Calculations on the reaction Ru(C6H6)(tmm)* → Ru(cyclo[CCHCHCHCHCH])(tmm)* + H* on Ru(0001) precovered with 7.5 NH per nm² (1.59 nm² cell, tmm: trimethylenemethane) with r2SCAN+rVV10//rev-vdW-DF2 (remark: the same calculation in rev-vdW-DF2 missed its lab check on clean surfaces' barriers; the layer has a lower arrangement that the search missed; the barrier may be too high, as the path starts above the reactants' lowest state; any barrier to entering the layer is left out) yield a transition-state energy relative to the gas-phase reactant of -0.62 eV.